## Pr3RuCl3 (Pnma, No. 62)
r2SCAN+rVV10 results
density: 5.89 g/cm³
E_hull (compound itself excluded from the hull): -44 meV per atom
density of states at the Fermi energy: 0.38 per eV per atom

## HfNb2C2 (R-3m, No. 166)
r²SCAN results
density: 9.58 g/cm³
E_hull (compound itself excluded from the hull): 8 meV per atom
cohesive energy: 7.67 eV/atom
density of states at the Fermi energy: 0.22 per eV per atom

## Sr4MnTi3O12 (Im-3m, No. 229)
r2SCAN+U results
density: 5.26 g/cm³
E_hull (compound itself excluded from the hull): 3 meV per atom

## Sr8Fe8O23 (I4/mmm, No. 139)
r2SCAN+U results
density: 5.47 g/cm³
E_hull (compound itself excluded from the hull): 2 meV per atom
density of states at the Fermi energy: 0.07 per eV per atom

## GdCdGa (P-62m, No. 189)
r²SCAN results
density: 8.36 g/cm³
E_hull (compound itself excluded from the hull): -13 meV per atom
cohesive energy: 3.21 eV/atom
density of states at the Fermi energy: 0.12 per eV per atom

## Ta4Co2C (Fd-3m)
r²SCAN results
density: 14.46 g/cm³
E_hull (compound itself excluded from the hull): 24 meV per atom
cohesive energy: 7.33 eV/atom
density of states at the Fermi energy: 0.59 per eV per atom

## Ge4Te3S (P2/c)
r²SCAN results
density: 5.52 g/cm³
E_hull (compound itself excluded from the hull): 94 meV per atom
cohesive energy: 3.19 eV/atom

## GeSb3Te6 (R3, No. 146)
rev-vdW-DF2 results
density: 5.88 g/cm³
E_hull (compound itself excluded from the hull): 140 meV per atom
density of states at the Fermi energy: 0.60 per eV per atom

## Nb2CP (P63/mmc, No. 194)
r²SCAN results
density: 6.96 g/cm³
E_hull (compound itself excluded from the hull): 11 meV per atom
cohesive energy: 6.85 eV/atom
density of states at the Fermi energy: 0.33 per eV per atom
experiment: density = 7.09 g/cm³ (theoretical density from lattice parameters)

## Ca3(BO3)P (P63/mmc)
r²SCAN results
density: 2.66 g/cm³
E_hull (compound itself excluded from the hull): -13 meV per atom
cohesive energy: 5.65 eV/atom

## AlGeP (P3m1, No. 156)
r²SCAN results
density: 3.38 g/cm³
E_hull (compound itself excluded from the hull): 63 meV per atom
cohesive energy: 4.06 eV/atom

## Ca2ZnGa3 (Cm, No. 8)
r²SCAN results
density: 4.73 g/cm³
E_hull (compound itself excluded from the hull): -1 meV per atom
cohesive energy: 2.91 eV/atom
density of states at the Fermi energy: 0.31 per eV per atom